formula & space group & functional & result \\
\hline
K2P3 & Fmmm & r²SCAN+rVV10 & √⟨u²⟩ per Cartesian component for K at 0 K 0.066 angstrom; √⟨u²⟩ per Cartesian component for P at 0 K 0.062 angstrom \\
Ba3Se2S & P-3m1 & r²SCAN+rVV10 & √⟨u²⟩ per Cartesian component for Ba at 0 K 0.040 angstrom; √⟨u²⟩ per Cartesian component for Se at 0 K 0.046 angstrom; √⟨u²⟩ per Cartesian component for S at 0 K 0.058 angstrom \\
AgIn4AlSe8 & P-42m & r²SCAN+rVV10 & √⟨u²⟩ per Cartesian component for Ag at 0 K 0.057 angstrom; √⟨u²⟩ per Cartesian component for In at 0 K 0.043 angstrom; √⟨u²⟩ per Cartesian component for Al at 0 K 0.054 angstrom; √⟨u²⟩ per Cartesian component for Se at 0 K 0.046 angstrom \\
CaCu$_3$Sn$_4$O$_{12}$ & Im$\bar{3}$ & r²SCAN & √⟨u²⟩ per Cartesian component for Ca at 0 K 0.056 angstrom; √⟨u²⟩ per Cartesian component for Cu at 0 K 0.039 angstrom; √⟨u²⟩ per Cartesian component for Sn at 0 K 0.029 angstrom; √⟨u²⟩ per Cartesian component for O at 0 K 0.056 angstrom \\
barium bismuth oxyborate & P2$_1$/m & r²SCAN & √⟨u²⟩ per Cartesian component for Ba at 0 K 0.038 angstrom; √⟨u²⟩ per Cartesian component for Bi at 0 K 0.034 angstrom; √⟨u²⟩ per Cartesian component for B at 0 K 0.054 angstrom; √⟨u²⟩ per Cartesian component for O at 0 K 0.059 angstrom \\
Ca2Si & Fm-3m & r²SCAN & √⟨u²⟩ per Cartesian component for Ca at 0 K 0.055 angstrom; √⟨u²⟩ per Cartesian component for Si at 0 K 0.056 angstrom \\
PdCrSnO$_6$ & P4$_2$nm & r²SCAN & √⟨u²⟩ per Cartesian component for Pd at 0 K 0.028 angstrom; √⟨u²⟩ per Cartesian component for Cr at 0 K 0.036 angstrom; √⟨u²⟩ per Cartesian component for Sn at 0 K 0.030 angstrom; √⟨u²⟩ per Cartesian component for O at 0 K 0.053 angstrom \\
BaSrMgAs2 & Cmc21 & r²SCAN+rVV10 & √⟨u²⟩ per Cartesian component for Ba at 0 K 0.042 angstrom; √⟨u²⟩ per Cartesian component for Sr at 0 K 0.044 angstrom; √⟨u²⟩ per Cartesian component for Mg at 0 K 0.059 angstrom; √⟨u²⟩ per Cartesian component for As at 0 K 0.044 angstrom \\